## the gas-phase ion-pair formation e⁻ + Mo(SiMe3)F5 → Mo(SiMe3)F4⁺ (rearranged) + F⁻ + e⁻
PBE0-D3(BJ)//ωB97X-D3(BJ) results
remark: not checked against measurements; the neutral has a lower form
0 K thermochemical threshold energy: 7.16 eV

## gas-phase dissociative electron attachment e⁻ + BMe2(OtBu) → BMe(OtBu) + CH3⁻
r²SCAN-D4//ωB97X-D3(BJ) results
remark: not checked against measurements
0 K thermochemical threshold energy: 4.01 eV

## the gas-phase dissociative electron attachment e⁻ + BCl(OEt) → B(OEt) + Cl⁻
ωB97M-V//ωB97X-D3(BJ) results
remark: not checked against measurements
0 K thermochemical threshold energy: -0.54 eV

## gas-phase dissociative electron attachment e⁻ + NbO(OMe) → Nb(OMe) + O⁻
CCSD(T)//ωB97X-D3(BJ) results
remark: not checked against measurements; some of this molecule's thresholds have a large triples correction
0 K thermochemical threshold energy: 6.27 eV

## gas-phase negative ion formation via e⁻ + PdF₃ → PdF₂⁻ + F
PBE0-D3(BJ)//ωB97X-D3(BJ) results
remark: not checked against measurements
0 K thermochemical threshold energy: -1.45 eV

## the gas-phase dissociative ionization e⁻ + PO2Br → PO2⁺ + Br + 2 e⁻
B2GP-PLYP-D3(BJ)//ωB97X-D3(BJ) results
remark: not checked against measurements
0 K thermochemical threshold energy: 13.48 eV

## gas-phase dissociative ionization e⁻ + YCl2(OMe) → YCl(OMe)⁺ + Cl + 2 e⁻
PBE0-D3(BJ)//ωB97X-D3(BJ) results
remark: not checked against measurements
0 K thermochemical threshold energy: 11.19 eV

## gas-phase dissociative ionization e⁻ + TeHPh → TeH⁺ + Ph + 2 e⁻
PBE0-D3(BJ)//ωB97X-D3(BJ) results
remark: not checked against measurements
0 K thermochemical threshold energy: 11.69 eV

## the gas-phase dissociative ionization e⁻ + MoO2F2 → MoO2F + F⁺ + 2 e⁻
ωB97M-V//ωB97X-D3(BJ) results
remark: not checked against measurements
0 K thermochemical threshold energy: 22.98 eV

## the gas-phase ion-pair formation e⁻ + SrBr2 → SrBr⁺ + Br⁻ + e⁻
CCSD(T)//ωB97X-D3(BJ) results
remark: not checked against measurements
0 K thermochemical threshold energy: 6.65 eV

## gas-phase dissociative ionization e⁻ + CoCl2(tmeda) → CoCl2 + tmeda⁺ + 2 e⁻, tmeda: tetramethylethylenediamine
B2GP-PLYP-D3(BJ)//ωB97X-D3(BJ) results
remark: not checked against measurements
0 K thermochemical threshold energy: 9.36 eV

## gas-phase dissociative electron attachment e⁻ + IrMe3 → IrMe2⁻ + CH3
r²SCAN-D4//ωB97X-D3(BJ) results
remark: not checked against measurements; a ground state's spin is unsure
0 K thermochemical threshold energy: 1.64 eV